Simulation summary

* orthorhombic ZrFe4SiGe (Cmmm, #65): PBEsol density of states N(E) averaged over approximately EF ± 0.4 eV 0.927 states/eV per atom, spin polarization around the Fermi energy -0.73 %, Voigt–Reuss–Hill shear modulus 98.52 GPa, isotropic Young's modulus in the Voigt–Reuss–Hill (VRH) scheme 255.4 GPa, frequency of the highest optical mode at Γ in the computed cell 442.0 cm^-1, largest on-site spin moment 1.006 μ_B
* NbWSiC3 (P3m1): r2SCAN density of states N(E) averaged over approximately EF ± 0.4 eV 0.385 states/eV per atom
* tetragonal Nb3Cr5N4 (niobium chromium nitride) (P4mm, #99): PBEsol (remark: doubtful) density of states N(E) averaged over approximately EF ± 0.4 eV 0.431 states/eV per atom, spin polarization around the Fermi energy 5.42 %, largest on-site spin moment 1.954 μ_B
* orthorhombic Sr8ZnAg intermetallic (Cmmm, #65): WC density of states N(E) averaged over approximately EF ± 0.4 eV 0.904 states/eV per atom, frequency of the highest optical mode at Γ in the computed cell 129.0 cm^-1, mixing energy relative to Sr4Zn and Sr4Ag in the I4/mmm structure 2.023 meV/atom
* tetragonal LaCr2Si2C (P4/mmm, #123): HSE06 (remark: doubtful: a missing or small moment may come from starting with too little spin, or none) density of states N(E) averaged over approximately EF ± 0.4 eV 0.356 states/eV per atom
* TaNb4Ge3 (I4/mcm): rev-vdW-DF2 density of states N(E) averaged over approximately EF ± 0.4 eV 0.546 states/eV per atom
* hexagonal TiMnGaC (titanium manganese gallium carbide) (P-6m2, #187): HSE06 density of states N(E) averaged over approximately EF ± 0.4 eV 0.411 states/eV per atom, spin polarization around the Fermi energy 38.15 %, largest on-site spin moment 3.030 μ_B
* cubic YB6 (yttrium hexaboride) (Pm-3m, #221), Sc substituting for Y, site fraction 1/4: r2SCAN density of states N(E) averaged over approximately EF ± 0.4 eV 0.129 states/eV per atom
* cubic CoZnSb (cobalt zinc antimonide) (F-43m, #216), neutral missing Co atom, 24-atom simulation cell: LDA density of states N(E) averaged over approximately EF ± 0.4 eV 0.727 states/eV per atom
* monoclinic Ti2NbMo3 intermetallic (C2, #5), Hf substituting for Mo (next to 6 Mo, 4 Nb and 4 Ti), site fraction 1/12: LDA density of states N(E) averaged over approximately EF ± 0.4 eV 1.046 states/eV per atom
* monoclinic ZrV6MnFe intermetallic (Cm, #8): MS-B86bl density of states N(E) averaged over approximately EF ± 0.4 eV 0.976 states/eV per atom
* tetragonal TiNbSn4 intermetallic (I4/mcm, #140), Mo substituting for Nb, site fraction 1/4: TM density of states N(E) averaged over approximately EF ± 0.4 eV 0.626 states/eV per atom
* tetragonal TaV2Ga intermetallic (P4/mmm, #123), Sn substituting for Ga, doped with 12.5% tin: PBEsol density of states N(E) averaged over approximately EF ± 0.4 eV 0.853 states/eV per atom
* SnGe2 (I41/amd), In substituting for Sn, 1 in 10: N12 density of states N(E) averaged over approximately EF ± 0.4 eV 0.171 states/eV per atom
* YPd3Au4 (C2/m), neutral Y-on-Pd antisite (next to 8 Au and 4 Pd), 32-atom cell: r2SCAN+SOC density of states N(E) averaged over approximately EF ± 0.4 eV 0.408 states/eV per atom
* cubic Sc2Ir intermetallic (Fd-3m, #227), Ti substituting for Sc (6-fold site), site fraction 1/16: LDA density of states N(E) averaged over approximately EF ± 0.4 eV 0.840 states/eV per atom
* tetragonal HfNb2Al4 intermetallic (I4/mmm, #139): BEEF-vdW density of states N(E) averaged over approximately EF ± 0.4 eV 0.436 states/eV per atom
* SnCoGe (F-43m), In substituting for Ge, 1 in 8: optPBE-vdW density of states N(E) averaged over approximately EF ± 0.4 eV 0.688 states/eV per atom
* tetragonal ordered PtNiGe0.5Si0.5 (P4mm, #99), Pd substituting for Ni, site fraction 1/8: r2SCAN+rVV10 density of states N(E) averaged over approximately EF ± 0.4 eV 0.191 states/eV per atom
* cubic SrYIr4 intermetallic (F-43m, #216), Sc substituting for Y, site fraction 1/4: r2SCAN density of states N(E) averaged over approximately EF ± 0.4 eV 0.706 states/eV per atom
* CaAg6Al6 (C2/m): optB88-vdW density of states N(E) averaged over approximately EF ± 0.4 eV 0.300 states/eV per atom
* hexagonal ScHfPd6 intermetallic (P63/mmc, #194), La substituting for Sc, site fraction 1/4: HSE06 density of states N(E) averaged over approximately EF ± 0.4 eV 0.193 states/eV per atom
* monoclinic Ca3Pt4Si2 (calcium platinum silicide) (C2/m, #12): HSE06 density of states N(E) averaged over approximately EF ± 0.4 eV 0.384 states/eV per atom
* trigonal ZrTaC2 (zirconium tantalum carbide) (P3m1, #156): BLYP density of states N(E) averaged over approximately EF ± 0.4 eV 0.272 states/eV per atom